Simulation summary

Within rev-vdW-DF2, Ti(N(CH3)2)2Cl2 adsorbed on Al-terminated Al3Ti(110) precovered with 2.9 N(CH3)2 per nm² (1.4 nm² cell) (remark: the layer rearranges into a higher form than its reference, and a lower one may exist) is found to have a shortest interfacial Ti–Al bond, adsorbate Ti to surface Al of 2.96 Å, a shortest bond from adsorbate Ti to surface Ti of 3.03 Å, a shortest interfacial N–Al bond, adsorbate N to surface Al of 2.06 Å, a shortest interfacial Cl–Al bond, adsorbate Cl to surface Al of 2.34 Å, a r_max(Ti–N), adsorbate-internal bonds of 2.17 Å and a r_max(C–N), adsorbate-internal bonds of 1.47 Å.